DFT results

We ran GGA-PBEsol on Pt7Ag4 (C2/m) and found that its V/N is 15 Å3/atom.

When Ag substituting for Se (site 2 of 3) in HfSe3 (P21/m) (1 in 24) is calculated with r2SCAN+rVV10, the lattice parameter a is 5.294 Å, the lattice parameter b is 3.727 Å, the unit cell dimension c is 9.482 Å, the ⟨d_NN⟩ at the dopant site is 2.546 Å and the relative change in volume per atom is -1.508 %.

We ran MACE-MPA-0 (machine-learned potential) on a (11-20) slab of HfZrCu6 (R-3) (11.1 Å thin film) and found that its surface energy is 1.5 J/m2.

We ran r2SCAN+D3(BJ) on a (11-20) slab of AgIn3 (P-6m2) (6.5 Å thin film) and found that its computed electronic band gap is 0.0 eV.